Calculated properties

Compound	Symmetry	System	Method	Remark	Result
Cu2 Pt1 Sn2	P-6m2, no. 187	-	DFT-LDA	-	density of states within about 0.2 eV of the Fermi energy 0.307 states/eV per atom
Fe2 Ga3 Ti3	P-62m, no. 189	-	r²SCAN	-	density 6.785 g/cc; mean nearest-neighbour distance 2.528 Å; lattice parameter along the a axis 6.638 Å; lattice constant c 2.979 Å; ⟨dNN⟩ (Fe site, 9-fold coordination) 2.522 Å
F5 K1 Na1 O1 Rb1 Ti1	Imm2, no. 44	-	GGA-PBEsol	-	θD from elastic constants 366.7 K
Ag8Sn3Ge	P1	-	SevenNet-l3i5 (machine-learned potential)	-	K0 71 GPa
Al2 As1 In3 Sb4	R3m, no. 160	-	HISS	-	theoretical bandgap 0.7 eV
As1 In3 N1 P1	Imm2, no. 44	-	r²SCAN	-	arithmetic mean of the Voigt and Reuss shear moduli 34.23 GPa; E_Hill 89.85 GPa; Poisson's ratio from the Hill-averaged bulk and shear moduli 0.312; hardness (Vickers, empirical estimate) 5.169 GPa; polycrystalline longitudinal sound velocity 4.707 km s⁻¹; vt (polycrystal) 2.459 km s⁻¹
Ga1 Pt6 Sb1	Fm-3m, no. 225	-	GGA-PBEsol	-	softest optical mode frequency at q = 0 (negative if unstable) -53.29 cm-1
MoPt2Ni2	C2/m	-	HSE	-	density of states within about 0.2 eV of the Fermi energy 0.536 states/eV per atom; arithmetic mean of the Voigt and Reuss shear moduli 104.7 GPa; E_Hill 278.1 GPa; Poisson's ratio from the Hill-averaged bulk and shear moduli 0.329; polycrystalline longitudinal sound velocity 5.199 km s⁻¹; vt (polycrystal) 2.627 km s⁻¹
Mo1 Nb7	P4/mmm, no. 123	-	PET-OMat-S (machine-learned potential)	without LO-TO splitting	highest Γ-point phonon frequency 229 cm-1
KRhTe2	R-3m	-	GGA-PBEsol	-	effective mass of electrons 0.20 m_0
hexagonal LiO	P63/mmc, no. 194	biaxial ε∥ = +0.8%, (10-10) plane	r²SCAN	-	κl,avg (300 K) 6.739 W/m·K; lattice thermal conductivity perpendicular to the c axis at 300 K 7.279 W/m·K; lattice thermal conductivity κL along c at 300 K 5.659 W/m·K; κl,avg (300 K, no isotope scattering) 6.809 W/m·K
Al3 Cd1 In1 O8 Zn1	Cm, no. 8	-	r²SCAN	-	highest phonon frequency at q = 0 for the cell used in the calculation 784.4 cm-1; energy relative to the composition-weighted average of CdZnIn4O8 and CdZnAl4O8 in their R3m forms 54.85 meV atom⁻¹
Fe2Co3	I4/mmm	-	PET-OMat-S (machine-learned potential)	-	atomic volume 11 Å3/atom
Cu1 Pd2 Sn4	R-3m, no. 166	+1.6% (10-10) biaxial strain, out-of-plane dimension fixed	r²SCAN	-	theoretical bandgap 0.0 eV
As6 Cu2 Ge1 Pb3	P1, no. 1	-	HSE	-	atomic volume 26 Å3/atom
Be1 Mg1 S4 Zn2	P-42m, no. 111	biaxial ε∥ = -1.5%, (100) plane	MS2	-	theoretical bandgap 3.4 eV
Ag1 Cu2 Pt1	Ama2, no. 40	-	PET-MAD-S 1.6 (machine-learned potential)	-	ΔHf 0.0 eV per atom
MgGa2Al2	I4/mmm	-	MACE-MPA-0 (machine-learned potential)	-	K0 61 GPa
Sr2IrH5	I4mm	+3.6% uniaxial strain along [001]	GW (G₀W₀@HSE06)	-	theoretical bandgap 2.0 eV
Co2 Ni3 Rh1 Zn6	Immm, no. 71	-	r²SCAN	-	atomic volume 12 Å3/atom
In6PAs5	P-4m2	-	r2SCAN0	-	theoretical bandgap 1.3 eV
Cu1 O4 Sn3	Pmm2, no. 25	-	rVV10	-	K0 36 GPa
Y4AsTe3	Cmmm	-	GGA-PBEsol	-	θD from elastic constants 265.2 K
In1 P1	-	applied [001]–[110] shear of +1.8%	MACE-MPA-0 (machine-learned potential)	-	softest optical mode frequency at q = 0 (negative if unstable) 279.9 cm-1
Cd1 O2 Rb2	I4/mmm, no. 139	-	TM	-	ΔHf -1.1 eV per atom
Cd1 S2 Zn1	I-42d, no. 122	-	optPBE-vdW	-	ΔHf -0.8 eV per atom
Ba2 La1 O6 Ta1	C2/m, no. 12	-	PET-MAD-S 1.6 (machine-learned potential)	-	atomic volume 16 Å3/atom
RbRhS2	R3m	-	SCAN	-	atomic volume 21 Å3/atom
Ag2 As5 Ge2 P1 Si2	P1, no. 1	-	HSE	-	density of states within about 0.4 eV of the Fermi energy 0.091 states/eV per atom; energy relative to the composition-weighted average of AgGeSiP3 and AgGeSiAs3 in their Cm forms 7.130 meV atom⁻¹
Cd8S6TeSe	Pm	-	MACE-MPA-0 (machine-learned potential)	without LO-TO splitting	highest Γ-point phonon frequency 263 cm-1
Ag1 Ti1 Zr2	P4/mmm, no. 123	-	WC	without LO-TO splitting	highest Γ-point phonon frequency 252 cm-1
hcp Ni	P63/mmc, no. 194	-	r²SCAN	-	softest optical mode frequency at q = 0 (negative if unstable) 109.6 cm-1